Computed values

Calculations on a Ti substitutional on Hf adjacent to H at an interstitial site in polar orthorhombic HfO2 (Pca2_1) (charge +2, spin 1/2, about C1 symmetry, nucleus: Hf with 7 O at 2.11 to 2.22 Å, 2.16 Å from the atom with the most spin) with DD-PBE0 on HSE06 geometries (remark: the electron may be partly the host's own) yield a Voronoi spin population of the atom of -0.006 electrons.